{"formula": "Li8SiGeO8", "sg": "Amm2", "case": "-1.6% uniaxial strain along [010]", "xc": "GLLB-SC", "mean electron mass [m_e]": 0.72}